crystal, symmetry, case, method, remark, result
calcium-ferrite-type CaGa2O4(001) slab, "Pnma, #62", terminated by O over O and 2 Ga, r²SCAN, -, outer atoms move out from slab middle (O) 0.03 Å
zincblende BN, -, "hydrogen diffusing interstitially, singly negative", HSE06, -, migration barrier (in all three dimensions) 1.37 eV
Si2(CN2)N2, "Aea2, #41", "vacancy on the nitrogen sublattice (V_N), site 8b at 0.03 0.09 0.06, in equilibrium with the phases into which the crystal would decompose", r2SCAN with HSE06 band edges, further charges may be stable, formation energy with Fermi level at valence band top (charge +1) 0.86 eV; formation energy with Fermi level at valence band top (charge 0) 3.80 eV; formation energy with Fermi level at valence band top (charge -1) 7.74 eV
CsCl-type MnRh(111) slab, -, terminated by a half-occupied layer of Rh over Mn, r²SCAN, -, tensile surface stress averaged over directions 1.5 N/m
Tm2Mo2C3, C2/m, "(100) surface, ending in C over Tm", r²SCAN, -, work function 4.89 eV
bixbyite In2O3, -, vacancy-fluorine pair (V_In–F_i), PBE0, v_In–F_i(-2) can rearrange into a lower defect; the host may rearrange around v_In–F_i(-2); v_In–F_i can rearrange into a lower defect; F_i can rearrange into a lower defect, binding energy (positive if they attract) (v_In(-1) + F_i(-1) → v_In–F_i(-2)) 0.46 eV
SrSnSi3O9, P-6c2, "F on O's site, site 12l at 0.09 0.4 0.11", r2SCAN with HSE06 band edges, -, zero phonon line (hole capture at charge -1) 4.29 eV; relaxation energy (hole capture at charge -1) 2.62 eV; mean phonon energy (hole capture at charge -1) 47 meV; classical barrier to nonradiative capture (hole capture at charge -1) 0.27 eV; emission peak if radiative (hole capture at charge -1) 1.67 eV; emission width at 300 K (hole capture at charge -1) 0.97 eV
ZnxMn1−xV2O4 (x = 0.75), "I4_1/a, #88", randomly mixed alloy, r2SCAN+U, -, mean sizes of spin moments in atomic spheres (Mn) 4.01 μB; mean sizes of spin moments in atomic spheres (V) 1.50 μB